Computed values

compound & system & theory & remark & lower bound on log10 of the ratio of uptake rates, Cu(111) to Si3N4, at 150 °C & lower bound on log10 of the ratio of uptake rates, Cu(111) to Si3N4, at 250 °C & lower bound on log10 of the ratio of uptake rates, Cu(111) to Si3N4, at 350 °C & upper limit of log10 of the uptake rate on Cu(111) over that on Si3N4 at 150 °C & upper limit of log10 of the uptake rate on Cu(111) over that on Si3N4 at 250 °C & upper limit of log10 of the uptake rate on Cu(111) over that on Si3N4 at 350 °C \\
\hline
bare Cu(111) vs. amorphous Si3N4 (4.3 nm⁻² NH2, 4.3 nm⁻² NH) & initial uptake of tetrakis(tert-butoxo)hafnium after the inhibitor acetylacetone (enol) (100 Pa; a layer with a one-molecule gap in each cell wherever it stays), precursor partial pressure 10 Pa & transition-state theory on r²SCAN+rVV10 (no better than guessing on published processes) & this method missed its lab check on sticking probabilities; first steps on ideal surfaces, not a film's selectivity; one patch of a glass that a learned potential made; the limits are for a further step that takes 1 s or no time; the slab has a lower form; this approach missed its lab check on selectivity; uptake on Cu(111) may be too high & -12.9 & -10.9 & -8.9 & -5.4 & -4.7 & -3.5 \\